Relaxed structures from a DFT study of CCCHCO adsorbed on Ir(100)

They can include metastable forms and reference structures, such as a clean host or a free molecule. Learned potentials proposed many of the starting structures, and made any amorphous part.

A slab (C4HIr80O), relaxed in rev-vdW-DF2 with the first 48 atoms held:
86
Lattice="10.9144 0 0 0 10.9144 0 0 0 25" pbc="T T F"
Ir 0 0 6
Ir 2.729 0 6
Ir 5.457 0 6
Ir 8.186 0 6
Ir 0 2.729 6
Ir 2.729 2.729 6
Ir 5.457 2.729 6
Ir 8.186 2.729 6
Ir 0 5.457 6
Ir 2.729 5.457 6
Ir 5.457 5.457 6
Ir 8.186 5.457 6
Ir 0 8.186 6
Ir 2.729 8.186 6
Ir 5.457 8.186 6
Ir 8.186 8.186 6
Ir 1.364 1.364 7.929
Ir 4.093 1.364 7.929
Ir 6.822 1.364 7.929
Ir 9.55 1.364 7.929
Ir 1.364 4.093 7.929
Ir 4.093 4.093 7.929
Ir 6.822 4.093 7.929
Ir 9.55 4.093 7.929
Ir 1.364 6.822 7.929
Ir 4.093 6.822 7.929
Ir 6.822 6.822 7.929
Ir 9.55 6.822 7.929
Ir 1.364 9.55 7.929
Ir 4.093 9.55 7.929
Ir 6.822 9.55 7.929
Ir 9.55 9.55 7.929
Ir 0 0 9.859
Ir 2.729 0 9.859
Ir 5.457 0 9.859
Ir 8.186 0 9.859
Ir 0 2.729 9.859
Ir 2.729 2.729 9.859
Ir 5.457 2.729 9.859
Ir 8.186 2.729 9.859
Ir 0 5.457 9.859
Ir 2.729 5.457 9.859
Ir 5.457 5.457 9.859
Ir 8.186 5.457 9.859
Ir 0 8.186 9.859
Ir 2.729 8.186 9.859
Ir 5.457 8.186 9.859
Ir 8.186 8.186 9.859
Ir 1.375 1.363 11.803
Ir 4.108 1.373 11.825
Ir 6.825 1.362 11.834
Ir 9.547 1.363 11.821
Ir 1.351 4.093 11.811
Ir 4.099 4.098 11.804
Ir 6.829 4.092 11.811
Ir 9.55 4.095 11.809
Ir 1.358 6.816 11.818
Ir 4.096 6.819 11.809
Ir 6.824 6.826 11.811
Ir 9.556 6.82 11.815
Ir 1.35 9.541 11.815
Ir 4.1 9.551 11.818
Ir 6.824 9.551 11.827
Ir 9.543 9.55 11.813
Ir 8.193 2.74 13.638
Ir 5.468 2.764 13.637
Ir 2.732 5.455 13.627
Ir 5.467 5.465 13.633
Ir 8.187 5.46 13.636
Ir 10.909 5.454 13.64
Ir 2.729 8.144 13.624
Ir 5.464 8.173 13.642
Ir 8.187 8.184 13.637
Ir 10.905 8.185 13.642
Ir 8.191 10.908 13.649
Ir 5.426 0.029 13.728
Ir 0.009 2.735 13.748
Ir 2.774 2.816 13.709
Ir 2.739 10.768 13.709
Ir 0.004 10.913 13.748
C 1.004 1.383 14.825
C 2.403 1.43 15.142
C 4.768 0.493 15.644
C 3.259 0.44 15.728
H 2.877 10.706 16.525
O 5.519 0.536 16.586

A slab (C4HIr80O), relaxed in rev-vdW-DF2 with the first 48 atoms held:
86
Lattice="10.9144 0 0 0 10.9144 0 0 0 25" pbc="T T F"
Ir 0 0 6
Ir 2.729 0 6
Ir 5.457 0 6
Ir 8.186 0 6
Ir 0 2.729 6
Ir 2.729 2.729 6
Ir 5.457 2.729 6
Ir 8.186 2.729 6
Ir 0 5.457 6
Ir 2.729 5.457 6
Ir 5.457 5.457 6
Ir 8.186 5.457 6
Ir 0 8.186 6
Ir 2.729 8.186 6
Ir 5.457 8.186 6
Ir 8.186 8.186 6
Ir 1.364 1.364 7.929
Ir 4.093 1.364 7.929
Ir 6.822 1.364 7.929
Ir 9.55 1.364 7.929
Ir 1.364 4.093 7.929
Ir 4.093 4.093 7.929
Ir 6.822 4.093 7.929
Ir 9.55 4.093 7.929
Ir 1.364 6.822 7.929
Ir 4.093 6.822 7.929
Ir 6.822 6.822 7.929
Ir 9.55 6.822 7.929
Ir 1.364 9.55 7.929
Ir 4.093 9.55 7.929
Ir 6.822 9.55 7.929
Ir 9.55 9.55 7.929
Ir 0 0 9.859
Ir 2.729 0 9.859
Ir 5.457 0 9.859
Ir 8.186 0 9.859
Ir 0 2.729 9.859
Ir 2.729 2.729 9.859
Ir 5.457 2.729 9.859
Ir 8.186 2.729 9.859
Ir 0 5.457 9.859
Ir 2.729 5.457 9.859
Ir 5.457 5.457 9.859
Ir 8.186 5.457 9.859
Ir 0 8.186 9.859
Ir 2.729 8.186 9.859
Ir 5.457 8.186 9.859
Ir 8.186 8.186 9.859
Ir 1.381 1.371 11.828
Ir 4.098 1.359 11.837
Ir 6.817 1.36 11.818
Ir 9.558 1.363 11.802
Ir 1.385 4.087 11.824
Ir 4.086 4.075 11.833
Ir 6.816 4.1 11.802
Ir 9.533 4.102 11.801
Ir 1.368 6.821 11.807
Ir 4.096 6.823 11.806
Ir 6.827 6.824 11.812
Ir 9.544 6.824 11.816
Ir 1.366 9.548 11.809
Ir 4.096 9.548 11.813
Ir 6.819 9.548 11.808
Ir 9.537 9.546 11.816
Ir 5.486 2.741 13.636
Ir 2.736 5.489 13.638
Ir 5.462 5.465 13.635
Ir 8.178 5.457 13.637
Ir 10.913 5.468 13.624
Ir 0 8.156 13.625
Ir 2.737 8.184 13.637
Ir 5.461 8.183 13.635
Ir 8.177 8.186 13.642
Ir 5.46 10.904 13.644
Ir 8.188 2.732 13.742
Ir 2.752 2.824 13.732
Ir 10.91 2.835 13.681
Ir 0.012 10.791 13.719
Ir 2.735 10.889 13.738
Ir 8.185 10.903 13.751
C 9.162 1.363 14.843
C 10.551 1.47 15.147
C 2.072 0.998 15.317
C 0.654 0.595 15.664
O 2.596 2.062 15.768
H 0.488 10.809 16.488

A slab (C4HIr80O), relaxed in rev-vdW-DF2 with the first 48 atoms held:
86
Lattice="10.9144 0 0 0 10.9144 0 0 0 25" pbc="T T F"
Ir 0 0 6
Ir 2.729 0 6
Ir 5.457 0 6
Ir 8.186 0 6
Ir 0 2.729 6
Ir 2.729 2.729 6
Ir 5.457 2.729 6
Ir 8.186 2.729 6
Ir 0 5.457 6
Ir 2.729 5.457 6
Ir 5.457 5.457 6
Ir 8.186 5.457 6
Ir 0 8.186 6
Ir 2.729 8.186 6
Ir 5.457 8.186 6
Ir 8.186 8.186 6
Ir 1.364 1.364 7.929
Ir 4.093 1.364 7.929
Ir 6.822 1.364 7.929
Ir 9.55 1.364 7.929
Ir 1.364 4.093 7.929
Ir 4.093 4.093 7.929
Ir 6.822 4.093 7.929
Ir 9.55 4.093 7.929
Ir 1.364 6.822 7.929
Ir 4.093 6.822 7.929
Ir 6.822 6.822 7.929
Ir 9.55 6.822 7.929
Ir 1.364 9.55 7.929
Ir 4.093 9.55 7.929
Ir 6.822 9.55 7.929
Ir 9.55 9.55 7.929
Ir 0 0 9.859
Ir 2.729 0 9.859
Ir 5.457 0 9.859
Ir 8.186 0 9.859
Ir 0 2.729 9.859
Ir 2.729 2.729 9.859
Ir 5.457 2.729 9.859
Ir 8.186 2.729 9.859
Ir 0 5.457 9.859
Ir 2.729 5.457 9.859
Ir 5.457 5.457 9.859
Ir 8.186 5.457 9.859
Ir 0 8.186 9.859
Ir 2.729 8.186 9.859
Ir 5.457 8.186 9.859
Ir 8.186 8.186 9.859
Ir 1.359 1.367 11.819
Ir 4.072 1.381 11.803
Ir 6.803 1.371 11.806
Ir 9.542 1.364 11.787
Ir 1.361 4.092 11.817
Ir 4.086 4.106 11.809
Ir 6.821 4.087 11.814
Ir 9.558 4.077 11.82
Ir 1.375 6.818 11.815
Ir 6.816 6.815 11.826
Ir 9.563 6.801 11.804
Ir 6.82 9.531 11.812
Ir 9.573 9.537 11.801
Ir 1.372 9.553 11.812
Ir 4.095 9.558 11.824
Ir 4.122 6.856 11.857
Ir 2.733 0.006 13.64
Ir 2.72 2.741 13.637
Ir 5.431 2.746 13.627
Ir 8.186 5.431 13.632
Ir 0.007 5.453 13.642
Ir 2.729 5.46 13.64
Ir 8.233 8.111 13.608
Ir 0.019 8.179 13.636
Ir 2.719 8.197 13.646
Ir 10.899 0.014 13.736
Ir 5.445 0.059 13.672
Ir 5.455 5.444 13.651
Ir 5.46 8.186 13.748
Ir 8.219 10.73 13.69
Ir 10.898 2.737 13.755
Ir 8.114 2.757 13.75
C 9.857 1.417 14.829
C 8.459 1.326 15.177
C 6.55 10.461 15.284
O 6.224 9.27 15.662
C 7.798 0.17 15.777
H 8.353 10.501 16.52

A slab (C4HIr80O), relaxed in rev-vdW-DF2 with the first 48 atoms held:
86
Lattice="10.9144 0 0 0 10.9144 0 0 0 25" pbc="T T F"
Ir 0 0 6
Ir 2.729 0 6
Ir 5.457 0 6
Ir 8.186 0 6
Ir 0 2.729 6
Ir 2.729 2.729 6
Ir 5.457 2.729 6
Ir 8.186 2.729 6
Ir 0 5.457 6
Ir 2.729 5.457 6
Ir 5.457 5.457 6
Ir 8.186 5.457 6
Ir 0 8.186 6
Ir 2.729 8.186 6
Ir 5.457 8.186 6
Ir 8.186 8.186 6
Ir 1.364 1.364 7.929
Ir 4.093 1.364 7.929
Ir 6.822 1.364 7.929
Ir 9.55 1.364 7.929
Ir 1.364 4.093 7.929
Ir 4.093 4.093 7.929
Ir 6.822 4.093 7.929
Ir 9.55 4.093 7.929
Ir 1.364 6.822 7.929
Ir 4.093 6.822 7.929
Ir 6.822 6.822 7.929
Ir 9.55 6.822 7.929
Ir 1.364 9.55 7.929
Ir 4.093 9.55 7.929
Ir 6.822 9.55 7.929
Ir 9.55 9.55 7.929
Ir 0 0 9.859
Ir 2.729 0 9.859
Ir 5.457 0 9.859
Ir 8.186 0 9.859
Ir 0 2.729 9.859
Ir 2.729 2.729 9.859
Ir 5.457 2.729 9.859
Ir 8.186 2.729 9.859
Ir 0 5.457 9.859
Ir 2.729 5.457 9.859
Ir 5.457 5.457 9.859
Ir 8.186 5.457 9.859
Ir 0 8.186 9.859
Ir 2.729 8.186 9.859
Ir 5.457 8.186 9.859
Ir 8.186 8.186 9.859
Ir 6.811 1.347 11.836
Ir 1.334 1.385 11.788
Ir 4.107 1.366 11.809
Ir 9.535 1.372 11.799
Ir 1.36 4.104 11.816
Ir 4.098 4.092 11.807
Ir 6.824 4.075 11.808
Ir 9.557 4.092 11.811
Ir 1.372 6.829 11.83
Ir 4.115 6.836 11.835
Ir 6.826 6.822 11.806
Ir 9.56 6.816 11.802
Ir 4.104 9.55 11.824
Ir 1.368 9.554 11.8
Ir 6.823 9.553 11.841
Ir 9.545 9.552 11.812
Ir 8.184 0.008 13.646
Ir 2.695 0.145 13.639
Ir 5.457 2.711 13.645
Ir 8.187 2.723 13.635
Ir 10.901 2.731 13.636
Ir 2.721 2.753 13.618
Ir 2.738 5.436 13.632
Ir 5.476 5.409 13.633
Ir 8.195 5.443 13.632
Ir 10.909 5.459 13.641
Ir 8.233 8.166 13.623
Ir 10.888 0.013 13.737
Ir 5.55 8.06 13.743
Ir 2.772 8.088 13.752
Ir 0.02 8.182 13.756
Ir 5.38 10.896 13.764
C 0.948 9.578 14.851
C 2.333 9.742 15.107
C 4.832 9.483 15.242
C 3.449 9.045 15.646
O 5.791 8.795 15.77
H 3.387 8.39 16.523

A slab (C4HIr80O), relaxed in rev-vdW-DF2 with the first 48 atoms held:
86
Lattice="10.9144 0 0 0 10.9144 0 0 0 25" pbc="T T F"
Ir 0 0 6
Ir 2.729 0 6
Ir 5.457 0 6
Ir 8.186 0 6
Ir 0 2.729 6
Ir 2.729 2.729 6
Ir 5.457 2.729 6
Ir 8.186 2.729 6
Ir 0 5.457 6
Ir 2.729 5.457 6
Ir 5.457 5.457 6
Ir 8.186 5.457 6
Ir 0 8.186 6
Ir 2.729 8.186 6
Ir 5.457 8.186 6
Ir 8.186 8.186 6
Ir 1.364 1.364 7.929
Ir 4.093 1.364 7.929
Ir 6.822 1.364 7.929
Ir 9.55 1.364 7.929
Ir 1.364 4.093 7.929
Ir 4.093 4.093 7.929
Ir 6.822 4.093 7.929
Ir 9.55 4.093 7.929
Ir 1.364 6.822 7.929
Ir 4.093 6.822 7.929
Ir 6.822 6.822 7.929
Ir 9.55 6.822 7.929
Ir 1.364 9.55 7.929
Ir 4.093 9.55 7.929
Ir 6.822 9.55 7.929
Ir 9.55 9.55 7.929
Ir 0 0 9.859
Ir 2.729 0 9.859
Ir 5.457 0 9.859
Ir 8.186 0 9.859
Ir 0 2.729 9.859
Ir 2.729 2.729 9.859
Ir 5.457 2.729 9.859
Ir 8.186 2.729 9.859
Ir 0 5.457 9.859
Ir 2.729 5.457 9.859
Ir 5.457 5.457 9.859
Ir 8.186 5.457 9.859
Ir 0 8.186 9.859
Ir 2.729 8.186 9.859
Ir 5.457 8.186 9.859
Ir 8.186 8.186 9.859
Ir 1.366 1.354 11.815
Ir 4.099 1.366 11.816
Ir 6.817 1.373 11.819
Ir 9.555 1.358 11.812
Ir 1.377 4.088 11.809
Ir 4.101 4.091 11.81
Ir 6.824 4.099 11.831
Ir 9.553 4.085 11.805
Ir 1.366 6.827 11.833
Ir 4.089 6.821 11.817
Ir 6.827 6.823 11.799
Ir 9.559 6.819 11.818
Ir 1.367 9.544 11.829
Ir 9.575 9.547 11.82
Ir 4.081 9.554 11.809
Ir 6.796 9.566 11.795
Ir 5.448 -0.001 13.639
Ir 8.183 0.02 13.621
Ir 0.013 2.712 13.632
Ir 2.733 2.723 13.636
Ir 5.452 2.73 13.644
Ir 8.195 2.709 13.631
Ir 0.037 5.417 13.634
Ir 2.748 5.446 13.635
Ir 2.734 8.192 13.648
Ir 0.007 10.91 13.646
Ir 2.729 10.911 13.637
Ir 8.249 5.36 13.749
Ir 5.45 8.186 13.739
Ir 8.167 8.32 13.651
Ir 5.471 5.447 13.757
Ir 10.845 8.12 13.752
C 6.44 6.82 14.842
C 7.825 6.975 15.111
C 10.305 6.97 15.479
C 8.952 6.281 15.648
O 0.176 7.069 16.403
H 8.88 5.63 16.526
